DFT results

formula	symmetry	system	theory	remark	result
Ge2Sb2Se2Te3	Cm	-	SevenNet-l3i5 (machine-learned potential)	-	E_form -0.1 eV/atom
GaInN2	P3m1	-	MACE-MPA-0 (machine-learned potential)	-	cell volume per atom 14 Å³/atom
Hf2Ge2PI	P4mm	-	DFT (PBEsol)	doubtful	density of states N(E) averaged over approximately EF ± 0.2 eV 0.225 states/eV per atom
CaBa3P2O	P4/mmm	-	DFT (PBE)	-	cell volume per atom 34 Å³/atom
B3P2As	Cmc21	-	GLLB-SC	-	hole eff. mass (directional harmonic avg.) 0.339 m₀
Mn3CdTe4	P-3m1	external pressure of 1.5 GPa	DFT (PBE)	-	cell parameter a 4.125 angstrom; lattice constant c 13.15 angstrom; density 6.750 g/cm^3; average nearest-neighbor distance 2.874 angstrom; shortest Te nearest-neighbour distance 2.847 angstrom; largest Te–ligand distance in the first coordination shell 3.018 angstrom
hexagonal H2CdO2	-	under biaxial strain of -0.5% in the (0001) plane	MACE-MPA-0+D3(BJ) (machine-learned potential)	-	E(ε) − E(0) 0.226 meV/atom; average in-plane stress (tensile positive) -0.709 GPa
In2GaAlS6	P-6m2	-	PBE+D3(BJ)	-	computed E_gap 0.4 eV
MoTaSe4	P-6m2	uniaxially strained by +1.6% along [11-20], zero transverse strain	rev-vdW-DF2	-	density of states N(E) averaged over approximately EF ± 0.2 eV 0.437 states/eV per atom
GeSi4C	P3m1	+2% biaxial strain in the (0001) plane	DFT-LDA	-	density of states N(E) averaged over approximately EF ± 0.2 eV 0.105 states/eV per atom
Al2Ni9Pd	P4/mmm	under biaxial strain of -3% in the (001) plane	DFT (PBE)	doubtful	net magnetization 0.2 Bohr magnetons per atom
NiPtSi	F-43m	-	DFT (PBE)	-	cell volume per atom 14 Å³/atom